compound  symmetry  case  theory  remark  result
intermetallic LaNi2In  Pmma  r²SCAN geometry, b < a < c setting  LAK + Boltzmann transport with a constant mean free path  the same calculation in r2SCAN missed its lab check  ordinary low-field Hall coefficient R_H for B ∥ a at 295 K (negative for electrons) 1.52 ×10⁻¹⁰ m³/C; low-field Hall coefficient R_0 for H ∥ b at T = 295 K -1.97 ×10⁻¹⁰ m³/C; low-field ordinary Hall coeff. (295 K, B ∥ c, n-type negative) -0.283 ×10⁻¹⁰ m³/C; directionally averaged low-field Hall coefficient R_0 at T = 295 K -0.244 ×10⁻¹⁰ m³/C
a-HfO2 with a surface OH coverage of 6.7 per nm²  -  reaction OH* + BuPO3H2 → O2P(OH)Bu* + H2O (BuPO3H2 = butylphosphonic acid), 1.19 nm² supercell  ωB97M-V//r²SCAN+rVV10  not checked against measurements; one patch of a glass that a learned potential made  ΔE, separated reactants → adsorbed products -2.25 eV; net reaction energy with reactants and products at infinite separation -1.73 eV; E_des of the gaseous product 0.52 eV
an isolated pair of neutral Al and Ir atoms  -  lowest electronic state found, relative to the separate atoms  scalar-relativistic MP2  not checked against measurements; lacks spin-orbit coupling, which matters here  two-body interaction energy at 1.5 Å separation 8.336 eV; two-body interaction energy at 1.6 Å separation 3.671 eV; two-body interaction energy at 1.8 Å separation -1.389 eV; two-body interaction energy at 2 Å separation -3.413 eV
amorphous-phase In2O3  -  O atom (bonded to 4 In at 2.08 to 2.54 Å), sample 3, generated by quenching, no defect introduced  r²SCAN  such values missed their lab check; a learned potential made the glass  ¹⁷O quadrupolar coupling constant C_Q 3.26 MHz; asymmetry η_Q of the quadrupole coupling tensor 0.27
acac(ads) → CH3C(O)CHC(CH2)O(ads) + H(ads) on CoAl(110) with mixed Al/Co termination  -  acac: acetylacetonate  r²SCAN+rVV10//rev-vdW-DF2  the same calculation in rev-vdW-DF2 missed its lab check; the slab's lower magnetic state isn't used  reaction barrier measured from the adsorbed reactant 0.63 eV
Cu_3 adsorbed on pristine β-Si3N4(0001)  -  lowest-energy structure lying parallel to the surface  r²SCAN+rVV10  the surface is metastable, as it has a lower form  shortest Cu-Cu distance in the cluster 2.46 angstrom; distance to the nearest surface N atom 1.89 angstrom; q_B(cluster) 0.70 e; m_s of the cluster (Hirshfeld, net) 1.5 Bohr magnetons; cluster/support interaction energy with the isolated cluster kept at its adsorbed geometry (positive for attraction) 7.57 eV
gaseous ReF4  -  name: rhenium tetrafluoride  ωB97M-V//ωB97X-D3(BJ)  a ground state's spin is unsure  anion energy change on optimisation from the neutral molecule's geometry -0.07 eV
the reaction Ru(CH2CHCH2)* + O* → Ru* + CH2CHCH2O* on Ru(0001)  -  -  RPBE//rev-vdW-DF2  the saddle is only one stage's, and another may be higher; DFT didn't follow the whole path  reaction barrier referenced to the separately adsorbed reactants 2.35 eV
diamond cubic Si  Fd-3m  Sn on Si's site next to interstitial Fe, charge +1, spin 3/2, about C2v symmetry, nucleus: Si with 4 Si at 2.33 to 2.36 Å, 4.8 Å from the atom with the most spin, mean of 2 alike  HSE  the isotropic part lacks core polarization  ²⁹Si principal hyperfine coupling constant (smallest in magnitude) -1.43 MHz; middle principal silicon-29 HFC value by magnitude -1.56 MHz; ²⁹Si HF tensor principal value A_ii (largest in magnitude) -3.19 MHz
aluminum solute at the Σ11[1-10](113) symmetrical tilt grain boundary in face-centered cubic copper  -  one impurity atom per 0.85 nm²  r²SCAN  not checked against measurements  energy change on moving the solute from a substitutional site in bulk Cu to the free-surface site where cleavage leaves it -0.07 eV
titanium trialuminide  I4/mmm  Co in solid solution, element-rich limits at μ_i = μ_i(pure element) or where a vacancy formation energy reaches zero, other compounds neglected  RPBE on r²SCAN geometries  the same calculation in r2SCAN missed its lab check; this route is in doubt  equilibrium E_a for Al-vacancy-assisted diffusion from the ground-state site, Ti-rich 2.66 eV; equilibrium activation energy Q for diffusion via Al vacancies in the Al-rich limit, measured from its lowest-energy site 4.27 eV
rock salt Al0.67Sc0.33N with P on 8.33% of the anion sites  -  unstressed, disorder represented by a single Al32Sc16P4N44 quasirandom cell  DFT-LDA  the same calculation in r2SCAN+rVV10 missed its lab check  ΔE relative to wurtzite 115.8 meV per formula unit
the reaction AlFI2* → AlI2* + F* on Al/Ni-terminated NiAl(110)  -  -  RPBE//rev-vdW-DF2  this method puts whole depositions too far uphill; a bond is so stretched that an adsorbate may be little more than its pieces  Δ_rE for separately adsorbed species 0.57 eV
Te in place of Hf at the 180° domain wall on (010) in polar orthorhombic (Pca21) Hf0.5Zr0.5O2  -  with the tetragonal pattern reversed and the polar layers in register, which is locally Pbca, cations ordered in planes that alternate along c, charge 0, defect at (0, 0, 0) of the non-polar parent's cell, one defect per 53 Å² of wall  r²SCAN+rVV10  -  shortest bond distance around Te at the energetically preferred domain-wall site 1.97 angstrom; Te Bader charge at the energetically favoured wall site 2.49 e; distance from Te to its nearest bonded neighbour in the preferred domain 1.97 angstrom; net atomic charge of Te from Bader analysis, preferred domain 2.49 e
Si dangling bond with mixed back-bonding (two C, one N) near nitrided-SiO2-covered 4H-SiC(11-20)  -  0.6 Å into the 4H-SiC from interface 2, total charge 0, reaction: Si-H → H in one of that atom's back bonds  HISS + transition-state theory with a kT/h prefactor  one path at one site in one model; the same calculation in HSE06 missed its lab check  log10(k_f/s⁻¹) with zero-point energy correction at 125 °C -29.6; log10(k_f/s⁻¹) with zero-point energy correction at 400 °C -12.0; log10 of the backward rate constant in s⁻¹, including ZPE correction, at 125 °C 7.2; log10 of the backward rate constant in s⁻¹, including ZPE correction, at 400 °C 9.7
decomposition of surface-bound SiF3CH3 to SiF2CH3* and F* on Ru/Si-terminated CsCl-type RuSi (110)  -  -  RPBE//rev-vdW-DF2  the reactant is unbound in this method, so this means little  reaction barrier measured from the adsorbed reactant 1.56 eV
the gas-phase reaction Si(vinyl)4 → SiH(vinyl)3 + C2H2  -  -  CCSD(T)//PBE0-D3(BJ)  not checked against measurements  ΔH‡_298K for a single step 378.8 kJ/mol
an isolated pair of neutral Br and Mo atoms  -  lowest electronic state found, spin-unrestricted  scalar-relativistic MP2  unlike r2SCAN's  number of unpaired electrons (n_α − n_β) at r = 1 Å 1; number of unpaired electrons (n_α − n_β) at r = 1.5 Å 1; number of unpaired electrons (n_α − n_β) at r = 1.6 Å 3
cubic Sc2O3  Ia-3  Hf on Sc's site, on the 24d site with 6 O neighbours at a mean 2.12 Å, with the pure elements as reservoirs  rev-vdW-DF2 with HSE06 band edges  not checked against measurements  defect formation energy with E_F halfway between the VBM and CBM -0.27 eV; q minimizing the formation energy E_f(q) at E_F = E_g/2 above the VBM 1 e
intermetallic TaNi3  P21/m  r2SCAN-relaxed structure, a < b < c  r²SCAN + Boltzmann transport with a constant mean free path  this method missed its lab check; the mean Hall coefficient's sign depends on the scattering that is assumed; the bands' parts of the mean Hall coefficient nearly cancel, so unequal scattering could change even its sign; so anisotropic that a polycrystal's value can lie far from the mean  directionally averaged low-field Hall coefficient R_0 at T = 295 K -0.447 ×10⁻¹⁰ m³/C
gaseous Si(GeH3)Cl3  -  name: trichloro(germyl)silane  PBE0-D3(BJ)//ωB97X-D3(BJ)  not checked against measurements  adiabatic IE 9.45 eV; adiabatic electron affinity 0.72 eV; vertical photodetachment energy of the anion 2.83 eV
gaseous ScH2(NH2)⁺  -  doublet, rearranged, cation of: amidodihydridoscandium  ωB97X-D3(BJ)  -  net Hirshfeld charge on the Sc atom 0.84 e; net Hirshfeld spin population at the Sc site 0.99
amorphous-phase InGaZnO4  -  O atom (bonded to 1 Ga and 2 Zn; 2.83 Å from the defect) at an O vacancy holding one H (charge +1; as H on metal; the missing O was bonded to 2 In, 1 Ga and 1 Zn; nearest metals In at 2.0 Å, Zn at 2.1 Å, Ga at 2.2 Å, In at 2.8 Å and Zn at 3.2 Å)  LAK on r²SCAN geometries  such values missed their lab check; a learned potential made the glass  ¹⁷O quadrupolar coupling constant C_Q 5.37 MHz
amorphous HfO2 on amorphous Al2O3  -  Hf atom (bonded to 6 O at 1.98 to 2.22 Å; 2.3 Å from the defect's centre; 3.7 Å into the amorphous HfO2 from the interface) at an O vacancy (charge +2; 4.1 Å into the amorphous HfO2 from the interface) in a stack  PBEsol ΔSCF on HSE06 geometries  atoms' shifts narrowly missed their lab check; one small model of the interface; the frozen core made Hf's shifts 21% too large in test molecules  Hf 4f BE shift (reference: mean peak position inside the amorphous HfO2, defect absent) 0.50 eV; Hf 4f binding energy shift due to initial-state effects, relative to the line averaged over the interior of the amorphous HfO2 before the defect is introduced 0.50 eV; Hf 4f binding energy shift arising from final-state effects, relative to the average line inside the amorphous HfO2 in the absence of the defect 0.00 eV
clean Ni(111) surface after uptake of 9.6 S atoms/nm²  -  reaction H2S(g) → S(surface) + H2(g), 0.62 nm² surface cell  rev-vdW-DF2//r²SCAN+rVV10  r2SCAN+rVV10 missed its lab check; a rebuilt layer, which a real surface needn't reach; its electronic state is in doubt  mean reaction energy between zero coverage and this coverage -1.48 eV
non-crystalline SiO2 with 1 mol of OH per 6 mol of Si (simulation cell Si36O75H6)  -  reaction Si-OH + HCl → Si-Cl + H2O of one molecule with one Si-OH bond, at one 1.62 Å bond picked as typical, with the attacked Si bonded to 4 O, and the leaving O to 1 H and 1 Si at an angle of 115° to the bond, before the molecule comes  r²SCAN+rVV10  the glass is a bond-switching model  attacked-Si Bader charge 3.26 e; AIM charge on the departing oxygen atom -1.46 e
adsorbed CH3C(O)CC(CH2)O on Ir(211)  -  -  r²SCAN+rVV10//rev-vdW-DF2  the same calculation in rev-vdW-DF2 missed its lab check  energy of formation from CH4(g), H2O(g) and H2(g) 4.57 eV
monolayer MoS2 + 2.9 O/nm² adsorbed  -  removal of one surface atom as SO2(g), 1.40 nm² surface cell  r²SCAN+rVV10  not checked against measurements; an upper bound; this coverage is unstable against its neighbours, or a lower structure was missed  energy required for removal at the least strongly held site found, any ligands being taken from the surface 1.29 eV
the gas-phase dissociation Mg(SMe)2⁻ → Mg(SMe)⁻ + SMe  -  -  ωB97M-V//ωB97X-D3(BJ)  not checked against measurements  0 K dissociation energy 2.59 eV
gas-phase reaction Ga(Me-amd) → Ga + Me-amd  -  Me-amd: N,N'-dimethylacetamidinato  CCSD(T)//PBE0-D3(BJ)  not checked against measurements; the program warned about an electronic state  enthalpy of bond dissociation at 298 K 371.6 kJ/mol
the aqueous equilibrium [Ge(H3SiO4)(OH)4]⁻ ⇌ [Ge(H2SiO4)(OH)4]²⁻ + H⁺  -  ligand, in any protonation state: silicate  LC-ωPBE-D3(BJ)/SMD//B3LYP-D4 with no outer waters and a literature proton hydration energy  the same calculation in ωB97M-V/SMD missed its lab check; the method's mean absolute error on like measurements is 4.1 log units  acid dissociation exponent at 25 °C 18.2
amorphous GaZnO_x (Ga/Zn = 1/2)  -  O atom (bonded to 4 Zn; 3.51 Å from the defect) at an O vacancy (charge 0; the missing O was bonded to 4 Zn; nearest metals Zn at 1.5 Å, Zn at 1.5 Å, Zn at 1.8 Å, Ga at 2.9 Å and Zn at 3.0 Å)  r²SCAN  not checked against measurements; a learned potential made the glass; with the core hole its sign may differ  initial-state O 1s core-level binding energy shift relative to the O average in the defect-free film -0.62 eV; ΔE_B(O 1s, initial state) with respect to the same site in the defect-free cell -0.14 eV